Relaxed structures from a DFT study of the etch step (*Ge)GeHCl2 + HF(g) + H2O(g) → *GeH + GeHCl2F(g) + H2O(g) (HF breaking the last Ge-Ge back bond, with H2O as the proton's relay) on Ge(111), with one H on each top Ge atom

They can include metastable forms, forms that only their symmetry keeps from distorting, and reference structures, such as a clean host or a free molecule. Many lattices were held, and may come from another functional. Learned potentials proposed many of the starting structures, and made any amorphous part.

A slab (2 Cl, 1 F, 55 Ge, 21 H and 1 O atoms), relaxed in r2SCAN+rVV10 with the first 27 atoms held:
80
Lattice="11.9997 0 0 -5.9999 10.3921 0 0 0 27.5" pbc="T T F"
H 0 0 6
H 4 0 6
H 8 0 6
H -2 3.464 6
H 2 3.464 6
H 6 3.464 6
H -4 6.928 6
H 0 6.928 6
H 4 6.928 6
Ge 0 0 7.541
Ge 4 0 7.541
Ge 8 0 7.541
Ge -2 3.464 7.541
Ge 2 3.464 7.541
Ge 6 3.464 7.541
Ge -4 6.928 7.541
Ge 0 6.928 7.541
Ge 4 6.928 7.541
Ge 0 2.309 8.358
Ge 4 2.309 8.358
Ge 8 2.309 8.358
Ge -2 5.773 8.358
Ge 2 5.773 8.358
Ge 6 5.773 8.358
Ge -4 9.237 8.358
Ge 0 9.237 8.358
Ge 4 9.237 8.358
Ge -0.004 2.308 10.796
Ge 3.997 2.306 10.789
Ge 8.005 2.307 10.796
Ge -2 5.772 10.794
Ge 2 5.77 10.797
Ge 6.003 5.775 10.801
Ge -4.003 9.235 10.797
Ge -0.001 9.235 10.787
Ge 4.004 9.24 10.802
Ge 1.999 1.153 11.605
Ge 5.999 1.151 11.592
Ge 10.001 1.153 11.635
Ge -0.001 4.617 11.614
Ge 4.004 4.614 11.613
Ge 8.003 4.616 11.617
Ge -1.998 8.082 11.607
Ge 2.001 8.082 11.606
Ge 6 8.08 11.638
Ge 6.002 1.139 14.024
Ge 1.997 1.154 14.042
Ge -1.995 8.076 14.048
Ge 10.001 1.154 14.082
Ge -0.002 4.615 14.057
Ge 3.999 4.591 14.061
Ge 8.01 4.616 14.063
Ge 1.985 8.089 14.05
Ge 6.019 8.091 14.094
Ge 7.993 0.003 14.849
Ge 6.015 3.439 14.822
Ge 3.996 6.919 14.807
Ge -2 10.391 14.822
Ge 0.01 0.011 14.868
Ge -1.995 3.463 14.864
Ge 1.991 3.454 14.851
Ge -3.981 6.921 14.861
Ge 0 6.92 14.852
H 0.062 0.038 16.411
H 4.012 0.012 16.376
H 7.937 0.013 16.392
H 6.034 3.372 16.371
H -1.991 3.475 16.411
H 1.985 3.452 16.395
H -3.933 6.934 16.405
H 0.008 6.929 16.401
Ge 3.856 6.871 17.234
H 4.281 2.499 17.759
H 2.698 6.162 17.938
Cl 5.659 5.892 18.019
Cl 3.946 8.879 18.029
H 4.712 3.812 18.43
O 4.103 3.061 18.521
H 2.623 3.623 18.685
F 1.765 4.046 18.74

A slab (2 Cl, 1 F, 55 Ge, 21 H and 1 O atoms), relaxed in r2SCAN+rVV10 with the first 27 atoms held:
80
Lattice="11.9997 0 0 -5.9999 10.3921 0 0 0 27.5" pbc="T T F"
H 0 0 6
H 4 0 6
H 8 0 6
H -2 3.464 6
H 2 3.464 6
H 6 3.464 6
H -4 6.928 6
H 0 6.928 6
H 4 6.928 6
Ge 0 0 7.541
Ge 4 0 7.541
Ge 8 0 7.541
Ge -2 3.464 7.541
Ge 2 3.464 7.541
Ge 6 3.464 7.541
Ge -4 6.928 7.541
Ge 0 6.928 7.541
Ge 4 6.928 7.541
Ge 0 2.309 8.358
Ge 4 2.309 8.358
Ge 8 2.309 8.358
Ge -2 5.773 8.358
Ge 2 5.773 8.358
Ge 6 5.773 8.358
Ge -4 9.237 8.358
Ge 0 9.237 8.358
Ge 4 9.237 8.358
Ge -0.003 2.308 10.795
Ge 3.997 2.31 10.791
Ge 8.004 2.306 10.792
Ge -1.998 5.776 10.79
Ge 2.001 5.788 10.795
Ge 5.999 5.788 10.793
Ge -4.013 9.223 10.802
Ge 0.018 9.222 10.8
Ge 4.002 9.225 10.803
Ge 2 1.146 11.599
Ge 5.997 1.148 11.587
Ge 10.002 1.146 11.612
Ge 0.004 4.621 11.605
Ge 4.001 4.625 11.593
Ge 8 4.618 11.594
Ge -1.995 8.087 11.606
Ge 2.017 8.079 11.671
Ge 5.992 8.079 11.669
Ge 1.986 1.12 14.043
Ge 6.007 1.126 14.022
Ge 8.031 4.642 14.037
Ge 4.001 4.778 14.032
Ge -1.988 8.069 14.048
Ge 10.002 1.145 14.056
Ge -0.022 4.648 14.053
Ge 2.127 8.014 14.134
Ge 5.892 8.01 14.132
Ge 2.026 3.475 14.696
Ge 5.983 3.476 14.689
Ge 10.004 3.451 14.838
Ge -4.009 6.948 14.826
Ge 0.037 6.956 14.846
Ge -1.997 10.384 14.82
Ge 2.001 10.366 14.82
Ge 5.99 10.353 14.844
Ge 4.012 6.899 15.333
H 1.997 3.485 16.307
H 6.018 3.473 16.3
H 0.007 0.042 16.397
H 4.012 0.007 16.377
H 7.94 0.091 16.367
H -2.002 3.473 16.391
H -3.913 6.87 16.375
H -0.019 6.907 16.4
H 3.175 3.789 16.942
H 4.838 3.796 16.941
O 4.007 3.949 17.527
H 3.998 4.893 17.842
Cl 3.125 9.09 18.433
Cl 6.405 7.847 18.487
F 3.883 6.109 18.959
Ge 4.471 7.733 19.305
H 4.471 7.806 20.818

A slab (2 Cl, 1 F, 55 Ge, 21 H and 1 O atoms), relaxed in r2SCAN+rVV10 with the first 27 atoms held:
80
Lattice="11.9997 0 0 -5.9999 10.3921 0 0 0 27.5" pbc="T T F"
H 0 0 6
H 4 0 6
H 8 0 6
H -2 3.464 6
H 2 3.464 6
H 6 3.464 6
H -4 6.928 6
H 0 6.928 6
H 4 6.928 6
Ge 0 0 7.541
Ge 4 0 7.541
Ge 8 0 7.541
Ge -2 3.464 7.541
Ge 2 3.464 7.541
Ge 6 3.464 7.541
Ge -4 6.928 7.541
Ge 0 6.928 7.541
Ge 4 6.928 7.541
Ge 0 2.309 8.358
Ge 4 2.309 8.358
Ge 8 2.309 8.358
Ge -2 5.773 8.358
Ge 2 5.773 8.358
Ge 6 5.773 8.358
Ge -4 9.237 8.358
Ge 0 9.237 8.358
Ge 4 9.237 8.358
Ge -0.004 2.311 10.792
Ge 4.004 2.312 10.791
Ge 8.004 2.308 10.793
Ge -2 5.778 10.791
Ge 2.003 5.784 10.793
Ge 6.002 5.786 10.793
Ge -4.012 9.224 10.8
Ge 0.017 9.221 10.802
Ge 4.002 9.223 10.8
Ge 6.004 1.145 11.594
Ge 10.002 1.146 11.607
Ge 2.004 1.151 11.583
Ge 0.003 4.622 11.601
Ge 4.005 4.624 11.592
Ge 8.002 4.62 11.603
Ge -1.998 8.086 11.611
Ge 2.016 8.075 11.665
Ge 5.992 8.079 11.665
Ge 1.999 1.13 14.019
Ge 6.022 1.12 14.036
Ge 10.006 1.149 14.049
Ge -0.024 4.646 14.047
Ge 8.025 4.649 14.049
Ge 4.004 4.781 14.03
Ge 2.122 8.005 14.126
Ge 5.88 8.016 14.126
Ge -2.004 8.075 14.055
Ge 2.028 3.481 14.684
Ge 5.982 3.474 14.692
Ge 4.005 0 14.822
Ge 10.002 3.453 14.837
Ge 0.023 6.956 14.833
Ge 7.97 6.959 14.843
Ge 2.022 10.352 14.832
Ge 6.006 10.367 14.815
Ge 4.005 6.898 15.336
H 2.001 3.488 16.295
H 6.023 3.477 16.303
H 3.994 0.031 16.379
H 8.014 0.037 16.385
H 0.056 0.094 16.363
H -1.992 3.462 16.391
H -3.985 6.911 16.398
H -0.044 6.891 16.386
H 3.177 3.75 16.946
H 4.844 3.723 16.947
O 4.012 3.853 17.539
H 4.04 4.77 17.924
Cl 1.833 7.842 18.508
Cl 5.194 8.866 18.495
F 4.228 5.953 19.032
Ge 3.744 7.617 19.358
H 3.729 7.7 20.871

A slab (2 Cl, 1 F, 55 Ge, 21 H and 1 O atoms), relaxed in r2SCAN+rVV10 with the first 27 atoms held:
80
Lattice="11.9997 0 0 -5.9999 10.3921 0 0 0 27.5" pbc="T T F"
H 0 0 6
H 4 0 6
H 8 0 6
H -2 3.464 6
H 2 3.464 6
H 6 3.464 6
H -4 6.928 6
H 0 6.928 6
H 4 6.928 6
Ge 0 0 7.541
Ge 4 0 7.541
Ge 8 0 7.541
Ge -2 3.464 7.541
Ge 2 3.464 7.541
Ge 6 3.464 7.541
Ge -4 6.928 7.541
Ge 0 6.928 7.541
Ge 4 6.928 7.541
Ge 0 2.309 8.358
Ge 4 2.309 8.358
Ge 8 2.309 8.358
Ge -2 5.773 8.358
Ge 2 5.773 8.358
Ge 6 5.773 8.358
Ge -4 9.237 8.358
Ge 0 9.237 8.358
Ge 4 9.237 8.358
Ge 0 2.309 10.792
Ge 4.001 2.315 10.793
Ge 8.001 2.309 10.793
Ge -2 5.773 10.793
Ge 2.004 5.776 10.8
Ge 5.998 5.774 10.797
Ge -3.999 9.237 10.792
Ge 0.007 9.233 10.796
Ge 3.999 9.232 10.798
Ge 2.004 1.155 11.603
Ge 6 1.153 11.601
Ge 10.003 1.152 11.607
Ge 0.003 4.618 11.606
Ge 4.002 4.618 11.63
Ge 8.001 4.618 11.608
Ge -1.997 8.083 11.608
Ge 2.003 8.081 11.638
Ge 6.005 8.083 11.618
Ge 2.005 1.148 14.045
Ge 6.004 1.156 14.04
Ge 10.003 1.15 14.048
Ge -0.004 4.616 14.047
Ge 4.01 4.615 14.08
Ge 8.001 4.616 14.05
Ge -2.001 8.078 14.05
Ge 2.004 8.074 14.089
Ge 6.005 8.081 14.059
Ge 0.006 0 14.841
Ge 8.001 0.006 14.835
Ge 1.997 3.456 14.828
Ge 10.001 3.458 14.834
Ge -3.996 6.922 14.846
Ge -0.009 6.918 14.845
Ge -1.991 10.389 14.833
Ge 6.013 3.455 14.852
Ge 4.016 6.923 14.851
H 0.019 0.013 16.392
H 4.007 0.006 16.386
H 7.997 0.059 16.381
H 1.961 3.425 16.384
H 6.037 3.437 16.399
H -1.992 3.452 16.386
H -0.05 6.892 16.391
H 4.057 6.922 16.386
H 8.004 6.916 16.396
H 3.66 3.788 17.72
H 3.334 5.251 17.963
O 4.032 4.596 18.088
F 2.005 6.704 18.146
Cl 3.833 9.172 18.476
Cl 0.362 9.241 18.658
Ge 2.105 8.14 19.115
H 2.183 7.724 20.569

A slab (2 Cl, 1 F, 55 Ge, 21 H and 1 O atoms), relaxed in r2SCAN+rVV10 with the first 27 atoms held:
80
Lattice="11.9997 0 0 -5.9999 10.3921 0 0 0 27.5" pbc="T T F"
H 0 0 6
H 4 0 6
H 8 0 6
H -2 3.464 6
H 2 3.464 6
H 6 3.464 6
H -4 6.928 6
H 0 6.928 6
H 4 6.928 6
Ge 0 0 7.541
Ge 4 0 7.541
Ge 8 0 7.541
Ge -2 3.464 7.541
Ge 2 3.464 7.541
Ge 6 3.464 7.541
Ge -4 6.928 7.541
Ge 0 6.928 7.541
Ge 4 6.928 7.541
Ge 0 2.309 8.358
Ge 4 2.309 8.358
Ge 8 2.309 8.358
Ge -2 5.773 8.358
Ge 2 5.773 8.358
Ge 6 5.773 8.358
Ge -4 9.237 8.358
Ge 0 9.237 8.358
Ge 4 9.237 8.358
Ge -0.001 2.315 10.798
Ge 4.001 2.304 10.787
Ge 8.003 2.307 10.794
Ge -1.992 5.766 10.798
Ge 1.993 5.765 10.798
Ge 6.004 5.774 10.797
Ge -4.004 9.232 10.794
Ge -0.007 9.234 10.787
Ge 4.004 9.24 10.798
Ge 6.002 1.149 11.596
Ge 2 1.151 11.596
Ge 10.004 1.154 11.623
Ge 4.004 4.614 11.601
Ge 8.005 4.616 11.611
Ge -2.004 8.077 11.609
Ge 1.999 8.081 11.589
Ge 5.999 8.08 11.635
Ge 0.002 4.615 11.653
Ge 6.002 1.144 14.029
Ge 2.011 1.153 14.029
Ge 4.015 4.583 14.045
Ge -2 8.081 14.049
Ge 1.973 8.092 14.027
Ge 10.003 1.159 14.068
Ge 0.006 4.615 14.111
Ge 8.012 4.615 14.052
Ge 6.025 8.102 14.092
Ge 8 0.001 14.836
Ge 2.018 3.446 14.846
Ge 6.026 3.442 14.832
Ge 3.994 6.92 14.765
Ge -1.995 10.391 14.828
Ge 0.016 0.026 14.857
Ge 9.999 3.461 14.873
Ge -3.986 6.916 14.861
Ge -0.006 6.933 14.857
H 4.008 0.01 16.378
H 0.069 0.061 16.4
H 2.1 3.388 16.387
H 6.036 3.393 16.375
H 9.969 3.449 16.417
H -3.974 6.912 16.409
H -0.008 7.004 16.398
H 1.966 10.383 16.384
Ge 3.648 6.906 17.172
F 0.218 4.733 17.702
H 2.237 6.61 17.695
Cl 4.23 8.771 18.102
H 0.937 4.359 18.214
Cl 4.864 5.379 18.195
H 3.019 4.176 18.812
O 2.165 3.77 19.041
H 2.08 3.873 19.994

A slab (2 Cl, 1 F, 55 Ge, 21 H and 1 O atoms), relaxed in r2SCAN+rVV10 with the first 27 atoms held:
80
Lattice="11.9997 0 0 -5.9999 10.3921 0 0 0 27.5" pbc="T T F"
H 0 0 6
H 4 0 6
H 8 0 6
H -2 3.464 6
H 2 3.464 6
H 6 3.464 6
H -4 6.928 6
H 0 6.928 6
H 4 6.928 6
Ge 0 0 7.541
Ge 4 0 7.541
Ge 8 0 7.541
Ge -2 3.464 7.541
Ge 2 3.464 7.541
Ge 6 3.464 7.541
Ge -4 6.928 7.541
Ge 0 6.928 7.541
Ge 4 6.928 7.541
Ge 0 2.309 8.358
Ge 4 2.309 8.358
Ge 8 2.309 8.358
Ge -2 5.773 8.358
Ge 2 5.773 8.358
Ge 6 5.773 8.358
Ge -4 9.237 8.358
Ge 0 9.237 8.358
Ge 4 9.237 8.358
Ge 0.002 2.306 10.782
Ge 4.005 2.308 10.792
Ge 7.996 2.308 10.794
Ge -2 5.777 10.796
Ge 2.003 5.775 10.798
Ge 6.002 5.776 10.8
Ge -3.996 9.23 10.801
Ge -0.01 9.232 10.796
Ge 4.001 9.235 10.799
Ge 5.999 1.146 11.614
Ge 2.004 1.153 11.593
Ge 10.003 1.156 11.595
Ge 0.002 4.612 11.593
Ge 4.006 4.617 11.619
Ge 8.003 4.617 11.611
Ge -2 8.079 11.647
Ge 1.995 8.085 11.615
Ge 6.001 8.082 11.636
Ge 2.018 1.151 14.02
Ge 10.007 1.156 14.028
Ge 0.004 4.615 14.026
Ge 5.995 1.139 14.055
Ge 4.012 4.587 14.071
Ge 8.006 4.615 14.053
Ge -1.998 8.082 14.1
Ge 1.968 8.093 14.065
Ge 6.026 8.102 14.094
Ge 0.016 0.034 14.835
Ge 8.015 0.016 14.833
Ge 6.026 3.44 14.846
Ge -1.988 3.459 14.823
Ge 1.991 3.45 14.829
Ge 3.996 6.929 14.786
Ge 3.994 0.006 14.867
Ge -0.005 6.897 14.863
Ge 8.008 6.912 14.875
H 0.059 0.088 16.378
H 3.924 0.07 16.405
H 8.084 0.078 16.373
H -1.979 3.447 16.374
H 1.983 3.444 16.38
H 6.051 3.398 16.39
H 0.004 6.788 16.399
H 7.999 6.895 16.423
Ge 3.72 6.897 17.203
F -0.022 9.138 17.229
H 2.322 6.664 17.788
H 0.523 9.51 17.935
Cl 4.313 8.825 18.089
Cl 5.008 5.468 18.191
H 2.365 9.728 18.851
H 7.553 0.638 18.97
O 1.473 10.072 19.031

A slab (2 Cl, 1 F, 55 Ge, 21 H and 1 O atoms), relaxed in r2SCAN+rVV10 with the first 27 atoms held:
80
Lattice="11.9997 0 0 -5.9999 10.3921 0 0 0 27.5" pbc="T T F"
H 0 0 6
H 4 0 6
H 8 0 6
H -2 3.464 6
H 2 3.464 6
H 6 3.464 6
H -4 6.928 6
H 0 6.928 6
H 4 6.928 6
Ge 0 0 7.541
Ge 4 0 7.541
Ge 8 0 7.541
Ge -2 3.464 7.541
Ge 2 3.464 7.541
Ge 6 3.464 7.541
Ge -4 6.928 7.541
Ge 0 6.928 7.541
Ge 4 6.928 7.541
Ge 0 2.309 8.358
Ge 4 2.309 8.358
Ge 8 2.309 8.358
Ge -2 5.773 8.358
Ge 2 5.773 8.358
Ge 6 5.773 8.358
Ge -4 9.237 8.358
Ge 0 9.237 8.358
Ge 4 9.237 8.358
Ge 0 2.311 10.793
Ge 4.002 2.313 10.797
Ge 8 2.311 10.793
Ge -2 5.775 10.792
Ge 2.002 5.771 10.797
Ge 6 5.776 10.802
Ge -3.999 9.236 10.794
Ge 0 9.241 10.791
Ge 4.007 9.239 10.796
Ge 2.002 1.154 11.602
Ge 6.003 1.155 11.615
Ge 10.001 1.156 11.612
Ge -0.001 4.618 11.61
Ge 4.003 4.62 11.633
Ge 8.003 4.619 11.61
Ge -1.996 8.084 11.609
Ge 2.004 8.085 11.598
Ge 6.004 8.083 11.632
Ge 2.005 1.146 14.039
Ge -0.004 4.62 14.049
Ge -1.994 8.085 14.048
Ge 1.984 8.089 14.039
Ge 6.001 1.149 14.058
Ge 10.001 1.155 14.054
Ge 4.001 4.587 14.09
Ge 8.005 4.616 14.051
Ge 6.024 8.09 14.086
Ge 0.005 0.015 14.848
Ge 1.979 3.444 14.839
Ge -1.997 3.462 14.847
Ge -0.002 6.924 14.842
Ge 3.999 6.927 14.804
Ge -1.999 10.389 14.848
Ge 6.022 3.452 14.86
Ge -3.977 6.917 14.853
Ge 2.005 10.39 14.85
H 0.02 0.048 16.392
H 1.95 3.405 16.384
H 6.046 3.436 16.407
H -1.988 3.465 16.396
H -3.948 6.904 16.397
H 0.007 6.938 16.385
H -2.002 10.386 16.395
H 2.009 10.375 16.4
Ge 3.871 7.069 17.241
H 2.681 7.769 17.904
Cl 3.839 5.048 18.117
Cl 5.647 7.963 18.091
H 1.599 4.972 18.485
O 0.646 5.148 18.57
H 0.41 6.723 18.718
F 0.31 7.673 18.754
H 0.358 4.65 19.342

A slab (2 Cl, 1 F, 55 Ge, 21 H and 1 O atoms), relaxed in r2SCAN+rVV10 with the first 27 atoms held:
80
Lattice="11.9997 0 0 -5.9999 10.3921 0 0 0 27.5" pbc="T T F"
H 0 0 6
H 4 0 6
H 8 0 6
H -2 3.464 6
H 2 3.464 6
H 6 3.464 6
H -4 6.928 6
H 0 6.928 6
H 4 6.928 6
Ge 0 0 7.541
Ge 4 0 7.541
Ge 8 0 7.541
Ge -2 3.464 7.541
Ge 2 3.464 7.541
Ge 6 3.464 7.541
Ge -4 6.928 7.541
Ge 0 6.928 7.541
Ge 4 6.928 7.541
Ge 0 2.309 8.358
Ge 4 2.309 8.358
Ge 8 2.309 8.358
Ge -2 5.773 8.358
Ge 2 5.773 8.358
Ge 6 5.773 8.358
Ge -4 9.237 8.358
Ge 0 9.237 8.358
Ge 4 9.237 8.358
Ge 0 2.321 10.798
Ge 3.998 2.311 10.794
Ge 8 2.309 10.789
Ge -1.989 5.769 10.797
Ge 1.992 5.769 10.807
Ge 6.001 5.77 10.792
Ge -3.993 9.243 10.789
Ge 0.001 9.236 10.793
Ge 3.998 9.239 10.792
Ge 1.998 1.158 11.612
Ge 6 1.154 11.598
Ge 10.003 1.156 11.601
Ge 4.002 4.62 11.622
Ge 8.005 4.619 11.599
Ge -1.998 8.08 11.607
Ge 2.003 8.081 11.62
Ge 6.006 8.084 11.586
Ge 0.001 4.618 11.666
Ge 5.999 1.15 14.034
Ge 9.999 1.164 14.037
Ge 8.011 4.609 14.035
Ge -1.993 8.083 14.049
Ge 6.03 8.096 14.023
Ge 2.006 1.158 14.052
Ge -0.004 4.615 14.127
Ge 4.01 4.578 14.074
Ge 1.973 8.1 14.072
Ge -0.002 0.009 14.826
Ge 8.005 0.022 14.839
Ge 6.031 3.447 14.839
Ge -3.989 6.914 14.827
Ge 4.011 6.927 14.758
Ge -1.996 10.391 14.835
Ge 2.003 3.453 14.879
Ge 9.986 3.452 14.87
Ge -0.008 6.932 14.881
H 4.016 0.003 16.384
H 7.999 0.059 16.384
H 2.066 3.406 16.42
H 6.068 3.407 16.383
H 9.894 3.397 16.405
H 7.995 6.916 16.378
H -0.018 7.001 16.421
H 5.993 10.382 16.377
Ge 4.265 7.069 17.183
F -0.183 4.497 17.429
H 5.467 7.822 17.767
Cl 4.381 5.105 18.138
H 0.367 4.783 18.175
Cl 2.549 8.035 18.152
H 1.561 6.157 19.095
H 2.099 4.752 19.278
O 1.275 5.256 19.314
